Relaxed structures from a DFT study of P on Sb's site at the Ga core of the 90° Shockley partial in GaSb (F-43m)

They can include metastable forms and reference structures, such as a clean host or a free molecule. Learned potentials proposed many of the starting structures, and made any amorphous part.

The defect in the dipole's cell (Ga288PSb287, charge -2), relaxed in r2SCAN:
576
Lattice="21.2393 -21.3152 0.0118 23.7565 21.3152 -0.032 0 0 17.3492" pbc="T T T"
Sb 22.114 -18.203 0.024
Ga 24.591 -17.305 0.02
Sb 16.964 -14.649 0.014
Sb 24.484 -14.647 0.015
Ga 19.472 -13.754 0.018
Ga 26.951 -13.71 0.009
Sb 11.882 -11.103 0.02
Sb 19.442 -11.087 0.014
Sb 26.923 -11.069 0.006
Ga 21.954 -10.204 0.012
Sb 21.995 -7.543 0.014
Sb 29.438 -7.55 0.001
Ga 31.934 -6.69 0.02
Ga 9.308 -6.621 0.017
Ga 16.985 -6.639 0.005
Ga 24.505 -6.649 0.012
Sb 9.218 -3.955 0.021
Sb 17.115 -3.975 0.001
Sb 24.635 -3.989 0.014
Sb 31.988 -4.042 0.017
Ga 4.156 -3.1 0.02
Ga 19.67 -3.103 0.01
Ga 27.153 -3.088 0.011
Sb 20.017 -0.458 0.012
Ga 22.537 0.448 0.006
Sb 38.333 3.04 0.007
Sb 22.833 3.098 0.005
P 15.482 3.253 0.021
Ga 33.08 3.911 0.032
Ga 17.75 3.983 0.012
Ga 25.358 4.008 0.001
Ga 40.827 4 -0.003
Sb 18.019 6.63 0.006
Sb 33.093 6.608 0.001
Sb 25.489 6.666 0
Ga 20.511 7.525 -0.001
Ga 35.63 7.512 -0.006
Ga 28.011 7.552 -0.002
Sb 13.122 10.205 -0.009
Sb 20.558 10.178 -0.005
Sb 28.058 10.216 -0.005
Ga 15.62 11.034 0.004
Ga 23.045 11.094 -0.007
Ga 30.575 11.108 -0.004
Sb 15.605 13.659 0.023
Sb 23.023 13.751 -0.013
Sb 30.556 13.776 -0.012
Ga 25.513 14.654 -0.012
Sb 25.419 17.312 -0.017
Ga 20.419 18.183 -0.024
Ga 34.498 -3.266 0.138
Sb 3.793 -0.443 0.11
Ga 8.626 0.437 0.086
Ga 1.255 0.456 0.052
Ga 14.977 0.903 0.323
Sb 35.006 -0.678 0.536
Ga 12.685 0.724 1.318
Sb 13.233 -3.859 2.002
Sb 37.6 -0.666 1.972
Sb 11.907 3.196 2.002
Ga 14.368 4.099 1.973
Ga 13.177 -6.55 2.096
Ga 38.017 -3.277 2.14
Ga 15.851 -3.002 2.123
Ga 26.321 0.456 2.135
Sb 19.073 3.1 2.144
Ga 21.585 3.998 2.15
Ga 7.032 4.064 2.13
Sb 14.37 6.721 2.141
Ga 9.414 7.606 2.101
Sb 21.667 17.285 2.144
Ga 24.131 18.196 2.147
Sb 18.364 -18.208 2.195
Ga 20.855 -17.3 2.194
Sb 20.74 -14.644 2.186
Sb 28.189 -14.612 2.16
Ga 15.645 -13.807 2.185
Ga 23.235 -13.754 2.182
Sb 15.649 -11.114 2.175
Sb 23.203 -11.096 2.178
Sb 30.627 -11.081 2.152
Ga 33.123 -10.258 2.173
Ga 10.624 -10.168 2.192
Ga 18.171 -10.207 2.185
Ga 25.695 -10.191 2.18
Sb 33.117 -7.63 2.186
Sb 10.639 -7.467 2.18
Sb 18.216 -7.53 2.191
Sb 25.734 -7.539 2.18
Ga 35.616 -6.853 2.225
Ga 20.748 -6.655 2.185
Ga 28.232 -6.648 2.173
Sb 5.463 -3.965 2.197
Sb 20.882 -3.992 2.193
Sb 28.346 -3.993 2.181
Ga 23.416 -3.092 2.183
Ga 30.852 -3.121 2.203
Ga 7.97 -3.019 2.233
Sb 31.201 -0.474 2.205
Sb 16.392 -0.372 2.201
Sb 23.755 -0.444 2.173
Ga 18.895 0.445 2.207
Ga 42.519 0.456 2.16
Sb 4.598 3.106 2.178
Sb 26.615 3.11 2.155
Ga 36.915 3.829 2.176
Ga 29.181 3.976 2.154
Sb 36.88 6.549 2.16
Sb 21.747 6.65 2.167
Sb 29.281 6.652 2.155
Ga 31.823 7.531 2.17
Ga 16.847 7.566 2.168
Ga 24.248 7.558 2.166
Sb 16.859 10.19 2.177
Sb 24.298 10.217 2.163
Sb 31.859 10.22 2.16
Ga 19.335 11.079 2.161
Ga 26.804 11.117 2.162
Sb 19.303 13.719 2.151
Sb 26.789 13.779 2.16
Ga 21.77 14.635 2.155
Ga 29.297 14.685 2.164
Sb 23.789 20.855 2.165
Sb 35.601 -4.249 2.297
Ga 5.099 0.463 2.26
Sb 34.265 3.03 2.258
Sb 7.69 -0.354 2.418
Ga 33.692 0.424 2.535
Sb 12.685 -0.358 3.848
Ga 12.088 -2.955 4.218
Sb 15.426 3.112 4.23
Ga 10.7 4.125 4.217
Sb 24.485 -14.644 4.349
Ga 26.964 -13.743 4.343
Sb 19.438 -11.109 4.347
Sb 26.926 -11.092 4.343
Ga 14.388 -10.167 4.333
Ga 21.95 -10.217 4.347
Ga 29.409 -10.199 4.329
Sb 21.997 -7.556 4.346
Sb 29.431 -7.557 4.343
Sb 14.412 -7.469 4.304
Ga 16.952 -6.591 4.347
Ga 24.504 -6.649 4.346
Sb 39.242 -4.101 4.328
Sb 24.639 -3.993 4.347
Sb 17.039 -3.909 4.349
Ga 27.152 -3.088 4.35
Sb 41.269 -0.478 4.283
Sb 27.46 -0.438 4.343
Ga 38.663 0.331 4.31
Ga 1.254 0.459 4.34
Sb 38.266 2.998 4.337
Sb 22.823 3.105 4.319
Sb 8.232 3.232 4.319
Ga 17.912 3.978 4.338
Ga 25.358 4.005 4.321
Ga 40.78 3.96 4.326
Sb 18.03 6.633 4.337
Sb 10.655 6.748 4.253
Sb 25.501 6.669 4.327
Ga 20.516 7.53 4.337
Ga 35.615 7.49 4.334
Ga 13.141 7.571 4.317
Ga 28.027 7.564 4.324
Sb 13.131 10.2 4.328
Sb 20.559 10.181 4.331
Sb 28.082 10.238 4.324
Ga 23.045 11.091 4.333
Ga 30.607 11.15 4.329
Sb 23.015 13.746 4.327
Sb 30.622 13.839 4.325
Ga 18.068 14.58 4.326
Ga 25.503 14.643 4.325
Sb 25.395 17.299 4.319
Ga 20.427 18.192 4.311
Sb 22.126 -18.201 4.358
Ga 24.602 -17.297 4.358
Sb 16.943 -14.686 4.35
Ga 19.455 -13.776 4.353
Sb 11.879 -11.118 4.355
Ga 31.926 -6.71 4.355
Ga 9.393 -6.497 4.357
Sb 31.993 -4.071 4.372
Sb 9.423 -3.784 4.359
Ga 4.121 -3.113 4.353
Ga 19.622 -3.084 4.35
Sb 3.767 -0.453 4.357
Sb 19.98 -0.44 4.424
Ga 15.167 0.444 4.384
Ga 22.526 0.452 4.36
Ga 29.983 0.467 4.351
Sb 30.399 3.107 4.353
Ga 32.99 3.968 4.406
Sb 33.06 6.642 4.363
Ga 15.628 11.027 4.356
Sb 15.614 13.644 4.379
Ga 34.463 -3.204 4.453
Sb 34.987 -0.631 4.595
Ga 8.802 0.662 4.691
Ga 11.086 0.656 5.684
Sb 11.822 3.145 6.373
Ga 14.304 4.011 6.444
Ga 9.428 7.586 6.444
Sb 18.349 -18.223 6.519
Ga 20.844 -17.312 6.525
Sb 20.734 -14.652 6.523
Sb 28.191 -14.608 6.523
Ga 15.63 -13.818 6.511
Ga 23.232 -13.761 6.521
Sb 15.642 -11.124 6.495
Sb 23.198 -11.101 6.518
Sb 30.636 -11.094 6.488
Ga 33.127 -10.254 6.506
Ga 10.62 -10.174 6.521
Ga 18.165 -10.218 6.507
Ga 25.692 -10.195 6.51
Sb 33.123 -7.627 6.519
Sb 10.635 -7.474 6.522
Sb 18.215 -7.544 6.499
Sb 25.727 -7.541 6.516
Ga 20.745 -6.667 6.509
Ga 13.169 -6.55 6.491
Ga 28.225 -6.649 6.512
Sb 5.438 -3.998 6.509
Sb 20.875 -4.007 6.504
Sb 28.335 -3.996 6.524
Sb 13.219 -3.855 6.477
Ga 38.039 -3.214 6.502
Ga 23.405 -3.102 6.507
Ga 30.838 -3.116 6.533
Ga 7.933 -3.046 6.507
Sb 37.568 -0.626 6.507
Sb 23.736 -0.452 6.513
Sb 31.161 -0.473 6.528
Ga 42.515 0.436 6.451
Ga 26.242 0.476 6.498
Sb 4.607 3.119 6.512
Sb 19.112 3.089 6.512
Sb 26.581 3.123 6.504
Ga 36.877 3.802 6.514
Ga 21.621 3.984 6.503
Ga 29.134 4.014 6.51
Ga 7.057 4.071 6.517
Sb 36.868 6.529 6.499
Sb 21.751 6.645 6.504
Sb 14.332 6.657 6.485
Sb 29.262 6.678 6.507
Ga 16.82 7.524 6.509
Ga 24.254 7.545 6.5
Ga 31.802 7.552 6.528
Sb 16.847 10.163 6.527
Sb 24.3 10.205 6.498
Sb 31.85 10.233 6.509
Ga 19.329 11.062 6.502
Ga 26.804 11.099 6.496
Sb 19.302 13.704 6.496
Sb 26.779 13.76 6.491
Ga 21.767 14.638 6.495
Ga 29.283 14.658 6.489
Sb 21.67 17.292 6.486
Ga 24.137 18.205 6.49
Sb 23.827 20.868 6.488
Ga 35.614 -6.816 6.556
Sb 35.619 -4.209 6.591
Ga 15.812 -2.998 6.555
Sb 7.348 -0.429 6.615
Ga 18.673 0.448 6.587
Ga 4.868 0.456 6.561
Sb 34.234 2.981 6.563
Sb 16.07 -0.339 6.735
Ga 33.721 0.324 6.689
Sb 11.084 -0.407 8.197
Sb 14.441 -7.524 8.637
Ga 11.718 -3.001 8.551
Sb 41.37 -0.486 8.635
Ga 38.855 0.369 8.6
Ga 29.91 0.466 8.633
Ga 10.692 4.093 8.565
Sb 10.649 6.72 8.612
Sb 22.127 -18.206 8.692
Ga 24.605 -17.307 8.693
Sb 16.946 -14.664 8.682
Sb 24.489 -14.649 8.688
Ga 19.456 -13.759 8.687
Ga 26.957 -13.716 8.682
Sb 11.871 -11.12 8.691
Sb 19.43 -11.091 8.685
Sb 26.925 -11.074 8.68
Ga 14.392 -10.208 8.665
Ga 21.943 -10.21 8.683
Ga 29.417 -10.201 8.66
Sb 29.436 -7.559 8.675
Sb 21.98 -7.55 8.686
Ga 24.489 -6.653 8.682
Ga 31.932 -6.713 8.688
Ga 9.307 -6.619 8.691
Ga 16.978 -6.647 8.676
Sb 31.996 -4.069 8.698
Sb 39.23 -4.118 8.673
Sb 9.22 -3.953 8.694
Sb 17.103 -3.984 8.672
Sb 24.606 -3.995 8.686
Ga 4.16 -3.098 8.694
Ga 19.657 -3.113 8.68
Ga 27.115 -3.09 8.678
Sb 20.008 -0.465 8.68
Sb 27.397 -0.437 8.68
Ga 1.26 0.452 8.72
Ga 22.52 0.453 8.669
Sb 38.298 3.003 8.661
Sb 8.275 3.113 8.664
Sb 22.836 3.101 8.68
Sb 30.371 3.099 8.684
Sb 15.507 3.242 8.683
Ga 32.979 3.922 8.72
Ga 25.359 4.008 8.683
Ga 40.792 3.985 8.652
Ga 17.986 4.053 8.681
Sb 33.055 6.611 8.698
Sb 18.064 6.684 8.681
Sb 25.49 6.667 8.678
Ga 35.601 7.488 8.663
Ga 13.132 7.562 8.651
Ga 20.548 7.562 8.675
Ga 28.011 7.554 8.683
Sb 13.129 10.188 8.656
Sb 20.577 10.207 8.674
Sb 28.058 10.218 8.675
Ga 15.616 11.045 8.696
Ga 23.063 11.107 8.668
Ga 30.576 11.104 8.684
Sb 15.592 13.674 8.726
Sb 23.03 13.76 8.663
Sb 30.557 13.773 8.669
Ga 18.062 14.568 8.668
Ga 25.52 14.658 8.662
Sb 25.424 17.314 8.656
Ga 20.417 18.172 8.656
Ga 34.483 -3.235 8.765
Sb 3.798 -0.441 8.784
Ga 8.613 0.434 8.754
Sb 34.907 -0.638 8.93
Ga 14.951 0.681 9.014
Ga 12.666 0.661 10.018
Sb 13.232 -3.861 10.678
Sb 37.559 -0.589 10.663
Sb 11.879 3.151 10.707
Sb 18.366 -18.206 10.843
Sb 28.196 -14.616 10.835
Sb 15.642 -11.118 10.845
Sb 23.197 -11.101 10.848
Sb 30.637 -11.09 10.825
Ga 33.143 -10.285 10.846
Ga 25.688 -10.2 10.849
Sb 33.135 -7.657 10.843
Sb 25.718 -7.549 10.848
Ga 28.214 -6.664 10.839
Ga 13.175 -6.552 10.769
Sb 28.31 -4.012 10.84
Ga 38.031 -3.177 10.827
Ga 30.807 -3.139 10.849
Ga 15.859 -3.04 10.822
Sb 31.06 -0.484 10.793
Ga 26.195 0.473 10.847
Ga 42.527 0.459 10.809
Ga 36.902 3.818 10.826
Ga 7.052 4.061 10.813
Ga 14.286 4.147 10.846
Sb 36.869 6.539 10.825
Sb 21.756 6.652 10.847
Sb 14.352 6.756 10.849
Ga 9.425 7.597 10.78
Ga 24.254 7.56 10.848
Sb 24.304 10.22 10.841
Ga 19.336 11.08 10.846
Ga 26.807 11.12 10.842
Sb 19.303 13.721 10.844
Sb 26.792 13.783 10.836
Ga 21.772 14.635 10.832
Ga 29.3 14.689 10.841
Sb 21.672 17.285 10.823
Ga 24.136 18.195 10.822
Sb 23.796 20.853 10.833
Ga 20.856 -17.3 10.853
Sb 20.739 -14.644 10.85
Ga 15.637 -13.813 10.853
Ga 23.235 -13.758 10.85
Ga 10.62 -10.173 10.864
Ga 18.164 -10.207 10.859
Sb 10.637 -7.471 10.853
Sb 18.205 -7.529 10.869
Ga 35.601 -6.766 10.917
Ga 20.737 -6.66 10.859
Sb 5.467 -3.961 10.872
Sb 20.861 -3.997 10.869
Ga 23.389 -3.095 10.857
Ga 7.975 -3.016 10.908
Sb 16.413 -0.423 10.917
Sb 23.671 -0.441 10.871
Ga 18.907 0.44 10.883
Ga 5.106 0.464 10.935
Sb 34.255 2.964 10.894
Sb 4.612 3.108 10.855
Sb 19.136 3.095 10.852
Sb 26.582 3.116 10.864
Ga 21.629 3.996 10.856
Ga 29.152 3.991 10.872
Sb 29.269 6.66 10.856
Ga 31.82 7.514 10.881
Ga 16.848 7.557 10.853
Sb 16.859 10.186 10.858
Sb 31.858 10.208 10.854
Sb 35.588 -4.137 10.969
Ga 33.597 0.336 11.028
Sb 7.698 -0.35 11.098
Sb 12.681 -0.378 12.553
Ga 38.755 0.431 12.842
Ga 12.087 -2.972 12.903
Sb 41.312 -0.465 12.949
Ga 10.717 4.106 12.928
Sb 10.661 6.736 12.938
Sb 22.119 -18.202 13.025
Ga 24.597 -17.304 13.028
Sb 16.964 -14.658 13.016
Sb 24.477 -14.653 13.021
Ga 19.472 -13.763 13.02
Ga 26.956 -13.761 13.016
Sb 11.879 -11.118 13.026
Sb 19.444 -11.099 13.019
Sb 26.909 -11.115 13.014
Ga 14.39 -10.166 13.004
Ga 21.953 -10.215 13.018
Ga 29.391 -10.24 12.997
Sb 21.992 -7.555 13.019
Sb 29.389 -7.61 13.007
Sb 14.411 -7.467 12.979
Ga 31.89 -6.831 13.002
Ga 24.497 -6.654 13.017
Ga 16.952 -6.593 13.039
Ga 9.393 -6.501 13.032
Sb 31.896 -4.217 12.995
Sb 39.228 -4.063 13.01
Sb 24.619 -3.999 13.016
Sb 9.422 -3.789 13.036
Ga 4.126 -3.108 13.026
Ga 19.619 -3.087 13.037
Ga 27.126 -3.101 13.009
Sb 3.772 -0.449 13.033
Sb 27.393 -0.448 13.007
Ga 29.899 0.429 12.955
Ga 1.257 0.461 13.011
Sb 15.421 3.109 13.027
Sb 22.814 3.106 13.045
Sb 30.421 3.059 13.033
Sb 38.316 3.072 12.984
Sb 8.238 3.237 13.02
Ga 17.91 3.971 13.013
Ga 25.346 4.012 13.032
Ga 40.827 3.994 12.979
Sb 18.029 6.624 13.019
Sb 25.497 6.675 13.018
Ga 20.515 7.525 13.013
Ga 35.622 7.491 13.002
Ga 13.142 7.57 13.036
Ga 28.021 7.574 13.017
Sb 13.131 10.202 13.029
Sb 20.562 10.175 13.009
Sb 28.081 10.245 13.01
Ga 15.623 11.043 13.027
Ga 23.045 11.091 13.009
Ga 30.606 11.153 13.011
Sb 15.608 13.669 13.046
Sb 23.019 13.747 13.002
Sb 30.622 13.841 13.003
Ga 18.062 14.607 13.01
Ga 25.505 14.646 13
Sb 25.401 17.302 12.994
Ga 20.427 18.197 12.986
Sb 17.036 -3.913 13.059
Ga 34.32 -3.283 13.146
Sb 19.968 -0.441 13.12
Ga 15.166 0.437 13.07
Ga 22.505 0.454 13.075
Ga 33.061 3.861 13.089
Sb 33.085 6.571 13.058
Ga 8.811 0.668 13.376
Sb 33.842 -0.685 13.58
Ga 11.091 0.656 14.382
Sb 31.235 -0.646 14.96
Sb 37.736 -0.488 15.075
Ga 42.532 0.457 15.128
Sb 11.871 3.135 15.088
Ga 9.426 7.589 15.12
Sb 18.355 -18.207 15.193
Ga 20.85 -17.308 15.197
Sb 20.735 -14.649 15.195
Sb 28.187 -14.606 15.202
Ga 15.696 -13.754 15.185
Ga 23.231 -13.764 15.194
Sb 15.672 -11.079 15.17
Sb 23.192 -11.106 15.191
Sb 30.634 -11.091 15.164
Ga 10.624 -10.174 15.195
Ga 18.192 -10.196 15.186
Ga 25.683 -10.21 15.182
Ga 33.123 -10.237 15.195
Sb 25.71 -7.56 15.187
Sb 33.12 -7.612 15.2
Sb 10.638 -7.474 15.198
Sb 18.232 -7.53 15.182
Ga 35.613 -6.793 15.224
Ga 20.76 -6.657 15.188
Ga 28.206 -6.69 15.18
Ga 13.173 -6.553 15.17
Sb 5.437 -3.994 15.185
Sb 20.889 -3.999 15.186
Sb 28.283 -4.046 15.184
Sb 13.219 -3.858 15.163
Ga 30.781 -3.244 15.153
Ga 37.98 -3.156 15.159
Ga 23.42 -3.099 15.191
Ga 7.933 -3.046 15.183
Sb 23.763 -0.452 15.21
Ga 4.873 0.457 15.241
Ga 26.279 0.472 15.202
Sb 4.593 3.118 15.19
Sb 19.041 3.093 15.225
Sb 26.606 3.12 15.189
Ga 21.567 3.984 15.212
Ga 29.165 3.998 15.175
Ga 37.037 3.967 15.189
Ga 7.04 4.074 15.201
Sb 14.341 6.616 15.2
Sb 21.739 6.64 15.184
Sb 36.944 6.642 15.172
Sb 29.275 6.667 15.182
Ga 16.813 7.521 15.187
Ga 24.241 7.548 15.182
Ga 31.818 7.537 15.194
Sb 16.847 10.158 15.188
Sb 24.294 10.206 15.176
Sb 31.858 10.223 15.179
Ga 19.326 11.058 15.173
Ga 26.798 11.105 15.175
Sb 19.307 13.703 15.162
Sb 26.777 13.765 15.168
Ga 21.771 14.641 15.168
Ga 29.282 14.664 15.163
Sb 21.674 17.297 15.159
Ga 24.142 18.208 15.163
Sb 23.835 20.871 15.161
Sb 35.583 -4.168 15.264
Ga 15.802 -2.97 15.261
Sb 7.356 -0.428 15.296
Ga 18.664 0.451 15.272
Sb 34.514 3.038 15.265
Ga 14.39 3.948 15.329
Sb 16.061 -0.294 15.438
Ga 35.273 0.454 15.481
Sb 11.102 -0.408 16.887
Ga 11.715 -3.005 17.234
Ga 10.676 4.105 17.23
Ga 14.406 -10.198 17.345
Ga 29.415 -10.193 17.334
Sb 14.449 -7.517 17.316
Sb 39.226 -4.098 17.304
Sb 41.392 -0.468 17.317
Sb 27.589 -0.449 17.304
Ga 30.2 0.445 17.285
Ga 38.886 0.4 17.27
Sb 8.267 3.114 17.34
Sb 30.472 3.099 17.317
Sb 10.647 6.731 17.286
Ga 13.132 7.58 17.331
Ga 18.066 14.579 17.321
